Computed values

1. Mg2Sc2Ir4B(101) in I4/mmm, 14.0 Å thick: GAM (remark: doubtful: it includes the strain energy of another functional's geometry) surface energy 1.60 J/m²
2. CdHgOSe in Pca21, (100) surface, 16.7 Å film: GAM (remark: doubtful: it includes the strain energy of another functional's geometry) surface energy 0.26 J/m²
3. Zr3RhNi2Ga3 in P-62m, (10-10) surface, 17.9 Å film: r2SCAN+rVV10 surface energy 2.54 J/m²
4. Ti3Pd7(100) in C2/m, 13.7 Å thick: DFT-HSE06 (remark: doubtful: it includes the strain energy of another functional's geometry) surface energy 1.94 J/m²
5. In2F3(010) in C2/m, 6.5 Å thick: AM05 surface energy 0.29 J/m²
6. Ba4SbBiO(100) in I4mm, 13.0 Å thick: MACE-MPA-0 (machine-learned potential) surface energy 0.44 J/m²
7. Cd2HgS2Se(100) in Cmc21, 18.9 Å thick: vdW-DF3-opt2 (remark: doubtful: it includes the strain energy of another functional's geometry) surface energy 0.45 J/m²
8. In2HfCl2Br4 in C2/m, (001) surface, 11.9 Å film: MACE-MPA-0 (machine-learned potential) surface energy 0.03 J/m²
9. PtCu6(101) in I4/mmm, 8.0 Å thick: DFT-r2SCAN surface energy 1.89 J/m²
10. LaPdAuSn2 in P21/m, (010) surface, 9.2 Å film: PET-OMat-S (machine-learned potential) surface energy 0.76 J/m²
11. Hf3TiBi2P2(11-20) in P3m1, 5.6 Å thick: DFT-r2SCAN surface energy 1.43 J/m²
12. rutile IrO2(100), 4.5 Å thick: DFT (LDA) (remark: doubtful: it includes the strain energy of another functional's geometry) surface energy 2.44 J/m²
13. Fe2HfF8 in I-42m, (110) surface, 7.0 Å film: PBEsol+U (remark: doubtful: it includes the strain energy of another functional's geometry) surface energy 0.72 J/m²
14. Ag2Cu2In in R-3m, (10-11) surface, 5.0 Å film: PET-OMat-S (machine-learned potential) surface energy 0.61 J/m²
15. Ti3Ru2Pt(110) in P4/mmm, 6.6 Å thick: PET-OMat-S (machine-learned potential) surface energy 1.87 J/m²
16. Ti5Ge(100) in Cmmm, 3.9 Å thick: HISS (remark: doubtful: it includes the strain energy of another functional's geometry) surface energy 1.84 J/m²
17. Hf4Se(100) in I-42d, 4.1 Å thick: DFT-PBEsol surface energy 1.85 J/m²
18. RhCo3Pt(11-20) in R3m, 3.9 Å thick: MACE-MPA-0 (machine-learned potential) surface energy 2.24 J/m²
19. ordered Sc0.75Ga0.25N(010) in C2/m, 4.7 Å thick: PET-MAD-S 1.6 (machine-learned potential) surface energy 2.97 J/m²
20. CdGaNO in Pca21, (010) surface, 13.8 Å film: DFT-HSE06 surface energy 0.88 J/m²
21. MgCu3Zn2(10-10) in P63/mmc, 10.8 Å thick: DFT-r2SCAN surface energy 1.60 J/m²
22. K3LaF6 in C2/m, (010) surface, 10.0 Å film: DFT-HSE06 surface energy 0.27 J/m²
23. Pd13Si2(010) in P-1, 12.0 Å thick: MACE-MPA-0 (machine-learned potential) surface energy 1.42 J/m²
24. Ti3Nb2Ru5 in P4/mmm, (110) surface, 6.5 Å film: DFT-r2SCAN surface energy 2.50 J/m²